DFT results

orthorhombic MgPtAl₂ (Cmcm, no. 63) was studied in r²SCAN, where its wavelength (dip in reflectance) equals 450 nm and its reflectance (dip in reflectance) equals 48 %.
Within r²SCAN, cubic Rh₂ZrAl (Fm-3m, no. 225) is found to have a wavelength (dip in reflectance) of 530 nm and a reflectance (dip in reflectance) of 31 %.
Within r²SCAN, tetragonal YNbSi (I4/mmm, no. 139) is found to have a wavelength (dip in reflectance) of 650 nm and a reflectance (dip in reflectance) of 48 %.
orthorhombic Ba₂AlGe₃ (Fmmm, no. 69) was studied in r²SCAN, where its wavelength (dip in reflectance) equals 660 nm and its reflectance (dip in reflectance) equals 32 %.
tetragonal SrCa₂LaCu (P4/mmm, no. 123) was studied in r²SCAN, where its wavelength (dip in reflectance) equals 420 nm and its reflectance (dip in reflectance) equals 43 %.
HfZn2In (P4/mmm) was studied in r²SCAN, where its wavelength (dip in reflectance) equals 720 nm and its reflectance (dip in reflectance) equals 44 %.
LaTiPt2Cu (I-4m2) was studied in r²SCAN, where its wavelength (dip in reflectance) equals 630 nm and its reflectance (dip in reflectance) equals 48 %.
orthorhombic Ti₃NiO (Cmcm, no. 63) was studied in r²SCAN, where its wavelength (dip in reflectance) equals 470 nm and its reflectance (dip in reflectance) equals 47 %.
Within r²SCAN, Y3Mg3PtZn2 (P-62m) is found to have a wavelength (dip in reflectance) of 420 nm and a reflectance (dip in reflectance) of 41 %.
Within r²SCAN, cubic perovskite CaNiH₃ is found to have a wavelength (dip in reflectance) of 610 nm and a reflectance (dip in reflectance) of 5 %.
Within r²SCAN, tetragonal ZrTa₂Al (P4mm, no. 99) is found to have a wavelength (dip in reflectance) of 560 nm and a reflectance (dip in reflectance) of 53 %.
ZrSnTe (P4/nmm) was studied in r²SCAN, where its wavelength (dip in reflectance) equals 500 nm and its reflectance (dip in reflectance) equals 46 %.
Within r²SCAN, Ti8Ni3Ru (P4/mmm) is found to have a wavelength (dip in reflectance) of 420 nm and a reflectance (dip in reflectance) of 50 %.
Within r²SCAN, orthorhombic Dy₂NiSn₆ (Cmmm, no. 65) is found to have a wavelength (dip in reflectance) of 470 nm and a reflectance (dip in reflectance) of 53 %.
Within r²SCAN, orthorhombic Sr₂Cu₃Si₅ (Ibam, no. 72) is found to have a wavelength (dip in reflectance) of 720 nm and a reflectance (dip in reflectance) of 45 %.
cubic Mo₃SnN (Pm-3m, no. 221) was studied in r²SCAN, where its wavelength (dip in reflectance) equals 480 nm and its reflectance (dip in reflectance) equals 55 %.
Within r²SCAN, Pd2NiAl (Fm-3m) is found to have a wavelength (dip in reflectance) of 630 nm and a reflectance (dip in reflectance) of 45 %.
Within r2SCAN+rVV10, orthorhombic La₄IrS₃ (Cmmm, no. 65) is found to have a wavelength (dip in reflectance) of 580 nm and a reflectance (dip in reflectance) of 18 %.
Within r²SCAN, orthorhombic ordered Sr₀.₅Ca₀.₅Ni (Amm2, no. 38) is found to have a wavelength (dip in reflectance) of 570 nm and a reflectance (dip in reflectance) of 46 %.
Within r²SCAN, orthorhombic Y₂MgNi₂ (Immm, no. 71) is found to have a wavelength (dip in reflectance) of 460 nm and a reflectance (dip in reflectance) of 49 %.
orthorhombic YMg₂GaGe₂ (Pmc2₁, no. 26) was studied in r²SCAN, where its wavelength (dip in reflectance) equals 700 nm and its reflectance (dip in reflectance) equals 55 %.
tetragonal CrMnAl₂ (P4mm, no. 99) was studied in r²SCAN, where its wavelength (dip in reflectance) equals 440 nm and its reflectance (dip in reflectance) equals 49 %.
orthorhombic Sr₃In₉Al₂ (Immm, no. 71) was studied in r²SCAN, where its wavelength (dip in reflectance) equals 690 nm and its reflectance (dip in reflectance) equals 64 %.
Chevrel phase LuMo₆S₈ was studied in r²SCAN, where its wavelength (dip in reflectance) equals 460 nm and its reflectance (dip in reflectance) equals 39 %.
Within r²SCAN, Y3Rh2In4 (P-6) is found to have a wavelength (dip in reflectance) of 410 nm and a reflectance (dip in reflectance) of 45 %.
Within r²SCAN, tetragonal Sc₄RuIr₃ (I4/mmm, no. 139) is found to have a wavelength (dip in reflectance) of 430 nm and a reflectance (dip in reflectance) of 35 %.
Within r²SCAN, hexagonal Ti₃Ir₂In₃ (P-62m, no. 189) is found to have a wavelength (dip in reflectance) of 460 nm and a reflectance (dip in reflectance) of 50 %.
Sc6Pd5Bi (Immm) was studied in r²SCAN, where its wavelength (dip in reflectance) equals 470 nm and its reflectance (dip in reflectance) equals 29 %.
Within r²SCAN, tetragonal Li₄Hg (I4/m, no. 87) is found to have a wavelength (dip in reflectance) of 410 nm and a reflectance (dip in reflectance) of 50 %.
Within r²SCAN, orthorhombic Sr₄Pt₃Ge (Pmm2, no. 25) is found to have a wavelength (dip in reflectance) of 410 nm and a reflectance (dip in reflectance) of 37 %.
Within r²SCAN, orthorhombic Sc₅TiPd₆ (Immm, no. 71) is found to have a wavelength (dip in reflectance) of 450 nm and a reflectance (dip in reflectance) of 25 %.
rhombohedral NbVC₂ (R-3m, no. 166) was studied in r²SCAN, where its wavelength (dip in reflectance) equals 620 nm and its reflectance (dip in reflectance) equals 44 %.